Computed values

a Ge dangling bond (backed by three Ge) near the interface of GeO2 on Ge(001) (1.5 Å into the Ge from interface 2, total charge 0, reaction: Ge• + H2O → Ge-OH + H) was studied in HSE06 hybrid DFT (remark: one path at one site in one model; not checked against measurements), where its energy of the initial state relative to the neutral dangling bond alone and H2O in the gas equals 0.04 eV.
Within LC-ωPBE, the •Si≡Si3 defect near the SiO<sub>2</sub>/Si(001) interface in model 3 (0.8 Å into the Si from interface 2, total charge 0, reaction: Si• + H2O → Si-OH + H) (remark: one path at one site in one model; the bonds that change differ from those named; the released atom ends up bonded, not free; the reactants have a lower arrangement; not checked against measurements) is found to have an energy of the initial state relative to the neutral dangling bond alone and H2O in the gas of 0.37 eV.